First-principles data

With r2SCAN-D4/SMD//B3LYP-D4, we obtain for HF attack on a Ge(OH)3-OSiH3 cluster representing oxidized SiGe with Ge–O bond rupture in aqueous medium (without additional explicit water molecules, etchant 1 mol L⁻¹, associative route) (remark: this method missed its lab check) a ΔG(separated reactants → product complex) at 25 °C of -0.6 kJ mol⁻¹.
Calculations on the cleavage of the Si-N bond in Si(NHSiH3)2(NH2)-NHSiH3 (Si3N4 cluster model) by aqueous HF in the presence of H3PO4 (microsolvated by 3 additional H2O, c(preassociated etchant) = 1 mol/L, associative path) with ωB97M-V/C-PCM//B3LYP-D4 (remark: this method missed its lab check) yield a ΔG(separated reactants → product complex) at 25 °C of -77.2 kJ mol⁻¹.
Calculations on OH⁻-induced rupture of the Si–Si bond in the model silicon cluster SiH3-SiH3 in water (associative pathway, 6 additional explicit waters, etchant concentration 1 mol/L) with ωB97M-V/C-PCM//B3LYP-D4 (remark: this method missed its lab check) yield a ΔG(separated reactants → product complex) at 25 °C of -79.1 kJ mol⁻¹.
With ωB97M-V/C-PCM//B3LYP-D4, we obtain for the aqueous cleavage of the Si-B bond of SiF3-BH3⁻ (a cluster model of boron-doped silicon) by HF2⁻ (3 further explicit waters, etchant at 1 mol/L, associative path) (remark: this method missed its lab check; continuum solvation is poor at so high a charge) a ΔG(separated reactants → product complex) at 25 °C of -85.6 kJ mol⁻¹.
Calculations on the cleavage by HF2⁻ with NH4⁺ of the Si–O bond of Si(NH2)(OH)2–OSiH3, a silicon oxynitride cluster, in aqueous medium (microsolvated by 3 additional H2O, c(preassociated etchant) = 1 mol/L, associative path) with r2SCAN-D4/SMD//B3LYP-D4 (remark: this method missed its lab check) yield a ΔG(separated reactants → product complex) at 25 °C of -28.6 kJ mol⁻¹.
Calculations on HF2⁻-driven scission of the Si–P bond of Si(OH)3–PH2, a cluster model of P-doped silicon, in aqueous solution (associative pathway, 3 additional explicit waters, etchant concentration 1 mol/L) with r2SCAN-D4/SMD//B3LYP-D4 (remark: this method missed its lab check) yield a ΔG(separated reactants → product complex) at 25 °C of -86.6 kJ mol⁻¹.
Calculations on the aqueous cleavage of the Si-Si bond of SiH(OH)-SiH2 in the ring SiH(OH)(SiH2)5 (a cluster model of amorphous silicon) by OH⁻ (associative pathway, 3 additional explicit waters, etchant concentration 1 mol/L) with PBE0-D3(BJ)/SMD//B3LYP-D4 (remark: this method missed its lab check) yield a ΔG(separated reactants → product complex) at 25 °C of -80.9 kJ mol⁻¹.
With r2SCAN-D4/SMD//B3LYP-D4, we obtain for the aqueous cleavage of the Si-Si bond of Si(SiH3)(OH)2-SiH3 (a cluster model of silicon) by OH⁻ (no further explicit waters, etchant at 1 mol/L, associative path) (remark: this method missed its lab check; with so few waters the separated reactants lie too high, so the etchant seems too reactive) a ΔG(separated reactants → product complex) at 25 °C of -156.1 kJ mol⁻¹.
Calculations on the cleavage of the Si–Ge bond by aqueous OH⁻ in the Si(GeH3)(OH)2-GeH3 cluster model of SiGe (1 explicit waters beyond the reactants, c(etchant) = 1 mol/L, associative) with PBE0-D3(BJ)/SMD//B3LYP-D4 (remark: this method missed its lab check; with so few waters the separated reactants lie too high, so the etchant seems too reactive) yield a ΔG(separated reactants → product complex) at 25 °C of -105.4 kJ mol⁻¹.
With ωB97M-V/C-PCM//B3LYP-D4, we obtain for the aqueous cleavage of the Si-H bond of Si-H at a corner of a ten-atom cage cut from silicon and capped with H, as on a (111) face (a cluster model of silicon) by NH2O⁻ (associative pathway, 3 additional explicit waters, etchant concentration 1 mol/L) (remark: this method missed its lab check) a ΔG(separated reactants → product complex) at 25 °C of 2.4 kJ mol⁻¹.
Calculations on the aqueous cleavage of the Si-Si bond of Si(SiH3)F2-SiH3 (a cluster model of silicon) by HF2⁻ (4 further explicit waters, etchant at 1 mol/L, associative path) with ωB97M-V/SMD//B3LYP-D4 (remark: this method missed its lab check) yield a ΔG(separated reactants → product complex) at 25 °C of -141.0 kJ mol⁻¹.
With PBE0-D3(BJ)/SMD//B3LYP-D4, we obtain for the aqueous cleavage of the Sn-O bond of Sn(OH)2F-OSn(OH)3 (a cluster model of SnO2) by H2O2 (keeping its O-O bond) (3 further explicit waters, etchant at 1 mol/L, a path on which the metal first binds the new group) (remark: this method missed its lab check; includes the metal's uptake of water; the metal may hold too few waters; forms with a further bridge, which can be much lower, were left out) a ΔG(separated reactants → product complex) at 25 °C of -51.1 kJ mol⁻¹.
Calculations on the SiON wet-etch step in which H2F3⁻ cleaves the Si-N bond of the model cluster Si(OSiH3)3-NHSiH3 in water (associative pathway, 3 additional explicit waters, etchant concentration 1 mol/L) with LC-ωPBE-D3(BJ)/SMD//B3LYP-D4 (remark: this method missed its lab check) yield a ΔG(separated reactants → product complex) at 25 °C of -12.4 kJ mol⁻¹.
Calculations on the reaction in water of the HF2⁻ anion with the silicon nitride model compound Si(NH2)2(OH)-NHSiH3 to break the Si–N bond (associative pathway, 4 additional explicit waters, etchant concentration 1 mol/L) with ωB97M-V/C-PCM//B3LYP-D4 (remark: this method missed its lab check) yield a ΔG(separated reactants → product complex) at 25 °C of -9.1 kJ mol⁻¹.
Calculations on the aqueous cleavage of the Si-H bond of Si(OSiH3)(SiH3)2-H (a cluster model of silicon's native oxide) by HF with H3O⁺ (microsolvated by 3 additional H2O, c(preassociated etchant) = 1 mol/L, associative path) with PBE0-D3(BJ)/SMD//B3LYP-D4 (remark: this method missed its lab check) yield a ΔG(separated reactants → product complex) at 25 °C of -49.3 kJ mol⁻¹.
Calculations on aqueous-phase scission of the silicon–oxygen bond in SiF3-OSiF3 (a molecular model for SiO2) by H3PO4 (associative pathway, 3 additional explicit waters, etchant concentration 1 mol/L) with ωB97M-V/C-PCM//B3LYP-D4 (remark: this method missed its lab check) yield a ΔG(separated reactants → product complex) at 25 °C of 34.6 kJ mol⁻¹.
Calculations on the cleavage of the Ga–N bond by aqueous HF2⁻ in the GaCl2(H2O)-NHGa(OH)2(H2O) cluster model of GaN (with 3 extra explicit water molecules and 1 M etchant, route where the new group first attaches to the metal) with ωB97M-V/SMD//B3LYP-D4 (remark: this method missed its lab check; includes the metal's uptake of water; the metal may hold too few waters; forms with a further bridge, which can be much lower, were left out) yield a ΔG(separated reactants → product complex) at 25 °C of -43.2 kJ mol⁻¹.
With r2SCAN-D4/SMD//B3LYP-D4, we obtain for acidic Si-O hydrolysis of SiF3-OZr(OH)3 (Zr silicate cluster) with H3O⁺(aq) (associative pathway, 3 additional explicit waters, etchant concentration 1 mol/L) (remark: this method missed its lab check; includes the metal's uptake of water; the metal may hold too few waters; forms with a further bridge, which can be much lower, were left out) a ΔG(separated reactants → product complex) at 25 °C of -32.5 kJ mol⁻¹.
With PBE0-D3(BJ)/SMD//B3LYP-D4, we obtain for the aqueous cleavage of the Si-O bond of Si(OH)2F-OSi(OH)3 (a cluster model of SiO2) by H3PO4 (6 further explicit waters, etchant at 1 mol/L, associative path) (remark: this method missed its lab check) a ΔG(separated reactants → product complex) at 25 °C of 3.2 kJ mol⁻¹.
Calculations on aqueous-phase scission of the germanium–silicon bond in Ge(SiH3)(OH)2-SiH3 (a molecular model for SiGe) by HF (associative pathway, 6 additional explicit waters, etchant concentration 1 mol/L) with r2SCAN-D4/SMD//B3LYP-D4 (remark: this method missed its lab check) yield a ΔG(separated reactants → product complex) at 25 °C of -10.9 kJ mol⁻¹.
With LC-ωPBE-D3(BJ)/SMD//B3LYP-D4, we obtain for the cleavage of the Sc–N bond by aqueous HF2⁻ in the ScF2(H2O)-NHSc(OH)2(H2O) cluster model of ScN (with 3 extra explicit water molecules and 1 M etchant, route where the new group first attaches to the metal) (remark: this method missed its lab check; includes the metal's uptake of water; the metal may hold too few waters; forms with a further bridge, which can be much lower, were left out) a ΔG(separated reactants → product complex) at 25 °C of -194.9 kJ mol⁻¹.
Calculations on aqueous-phase scission of the silicon–nitrogen bond in SiF3-N(CH3)2 (a molecular model for SiCN) by H3PO4 (associative pathway, 3 additional explicit waters, etchant concentration 1 mol/L) with r2SCAN-D4/SMD//B3LYP-D4 (remark: this method missed its lab check) yield a ΔG(separated reactants → product complex) at 25 °C of -106.9 kJ mol⁻¹.
Calculations on aqueous Si–O cleavage of Si(OH)F2-OH by the HF/H3O⁺ pair (microsolvated by 3 additional H2O, c(preassociated etchant) = 1 mol/L, associative path) with DLPNO-CCSD(T)/CBS//B3LYP-D4 plus ωB97M-V/SMD solvation (remark: this method missed its lab check) yield a ΔG(separated reactants → product complex) at 25 °C of 3.7 kJ mol⁻¹.
Calculations on the cleavage of the Si–N bond by aqueous OH⁻ in the SiF3-N(CH3)SiH3 cluster model of SiCN (associative pathway, 3 additional explicit waters, etchant concentration 1 mol/L) with ωB97M-V/C-PCM//B3LYP-D4 (remark: this method missed its lab check) yield a ΔG(separated reactants → product complex) at 25 °C of -104.0 kJ mol⁻¹.